HSE06 predicts that B12PbSn (P4/mmm) has a computed lowest direct band-gap energy E_dir of 1.327 eV.